Simulation summary

At the PET-OMAD-S (machine-learned potential) level, tetragonal As1 Y1 Zr1 [P4/nmm] shows a compression modulus of 92 GPa. At the DFT-r2SCAN level, the tetragonal Co3 Fe3 Ni1 (110) surface [I4mm] (6.9 Å film) shows a surface energy of 2.50 J/m^2. According to DFT-PBEsol, NbMo2CrN2 [P4mm] has a net magnetization of 0.28 μ_B/atom. According to DFT-r2SCAN, the cubic Ag1 In1 Sn1 (110) surface [F-43m] (9.3 Å film) (remark: doubtful) has a work function Φ of 4.26 eV.